First-principles data

crystal & system & functional & remark & result \\
\hline
HCl on low-cristobalite SiO$_{2}$(101) with OSiMe3 and OH densities of 2.4 and 2.4 per nm², respectively & coverage 0.61 × 10¹⁴ cm⁻², molecular state & r2SCAN+rVV10 & distant slab atoms move, so it may depend on the cell's size; one of several forms of this termination & shortest H-bond distance r(H···O), adsorbate Cl-H donor 1.70 angstrom; largest Δr(Cl–H) upon adsorption 0.040 angstrom \\
Si$_{2}$Cl$_{6}$ adsorbed on Si(100)-(2×1) with one OH and one H per dimer, all OH on the same side of the row & coverage 0.85 × 10¹⁴ cm⁻², molecular state & r2SCAN+rVV10 & - & length of the shortest O-H···Cl H-bond, measured from the surface H atom to the acceptor 2.56 angstrom; largest Δd(Si-Si) on adsorption 0.028 angstrom; largest Δr(Si–Cl) upon adsorption 0.020 angstrom \\
H$_{2}$Se adsorption complex on OH-covered amorphous Al$_{2}$O$_{3}$, with 7.2 OH groups/nm² & coverage 0.90 × 10¹⁴ cm⁻², molecular state & r2SCAN+rVV10 & one small patch, and a learned potential made the glass; the surface is metastable, as it has a lower form & length of the shortest O-H···Se H-bond, measured from the surface H atom to the acceptor 2.45 angstrom; largest Δr(Se–H) upon adsorption 0.024 angstrom \\
HCl adsorbed on AlN(0001), with OH on three in four of the top Al atoms and H2O on the rest & coverage 1.00 per nm², intact & r2SCAN+rVV10 & the slab has an unscreened polarization field; the surface is metastable, as it has a lower form; at best metastable, as a reacted form is lower in r2SCAN+rVV10 & shortest H-bond distance r(H···O), adsorbate Cl-H donor 1.96 angstrom; largest Δr(Cl–H) upon adsorption 0.015 angstrom \\
CF$_{3}$COOH on O-terminated TiN(111), with 1 ML O in the next-layer N sites and 1/3 of the O atoms capped by H & coverage 1.08 × 10¹⁴ cm⁻², molecular state & r2SCAN+rVV10 & an idealized termination & shortest O-H···O hydrogen bond length, from the adsorbate's H to the acceptor 1.51 angstrom; largest Δr(O–H) upon adsorption 0.064 angstrom; largest Δr(C–O) upon adsorption -0.029 angstrom; largest Δr(C–F) upon adsorption 0.013 angstrom \\
β-phase Si$_{3}$N$_{4}$(0001) with 6.0 OH and 6.0 NH per square nanometre and NH$_{2}$ adsorbed on it & coverage 0.67 × 10¹⁴ cm⁻², molecular state & r2SCAN+rVV10 & the surface is metastable, as it has a lower form & length of the shortest O-H···N H-bond, measured from the surface H atom to the acceptor 1.74 angstrom; largest Δr(N–H) upon adsorption -0.003 angstrom \\
NH3 adsorbed on hydroxylated MgO(111), with 13.1 bridging OH per nm² & coverage 1.09 × 10¹⁴ cm⁻², molecular state & r2SCAN+rVV10 & - & shortest H-bond distance r(H···O), adsorbate N-H donor 2.17 angstrom; largest Δr(N–H) upon adsorption 0.008 angstrom \\
pyridine adsorbed on Si0.5Ge0.5(100), with OH on each dimer's Si and H on its Ge, on alternate sides of the row & coverage 0.82 per nm², intact & r2SCAN+rVV10 & one random arrangement of the alloy & length of the shortest O-H···N H-bond, measured from the surface H atom to the acceptor 1.64 angstrom \\
HF on GaN(0001) terminated by a 3:1 mix of NH$_{2}$ and NH$_{3}$ on the top Ga atoms & coverage 0.95 × 10¹⁴ cm⁻², molecular state & r2SCAN+rVV10 & the slab has an unscreened polarization field; at best metastable, as a reacted form is lower in r2SCAN+rVV10 & shortest H-bond distance r(H···N), adsorbate F-H donor 1.37 angstrom; largest Δr(F–H) upon adsorption 0.142 angstrom \\
H$_{2}$O$_{2}$ adsorbed on single-layer WSe$_{2}$ without a substrate & coverage 0.66 × 10¹⁴ cm⁻², molecular state & r2SCAN+rVV10 & - & shortest H-bond distance r(H···Se), adsorbate O-H donor 2.68 angstrom; largest Δr(O–H) upon adsorption 0.004 angstrom; largest Δd(O-O) on adsorption -0.002 angstrom \\
N$_{2}$H$_{4}$/OH:4H-SiC(0001), with each top-layer Si bonded to a single OH & coverage 1.02 × 10¹⁴ cm⁻², molecular state & r2SCAN+rVV10 & an idealized termination & length of the shortest O-H···N H-bond, measured from the surface H atom to the acceptor 1.54 angstrom; largest Δr(N–H) upon adsorption 0.005 angstrom; largest Δd(N-N) on adsorption 0.001 angstrom \\
HF adsorbed on chlorinated monoclinic HfO2(-111), with 2.3 terminal Cl and 6.9 bridging Cl per nm² & coverage 0.76 per nm², intact & r2SCAN+rVV10 & at best metastable, as a reacted form is lower in r2SCAN+rVV10 & shortest H-bond distance r(H···Cl), adsorbate F-H donor 2.08 angstrom; largest Δr(F–H) upon adsorption 0.022 angstrom \\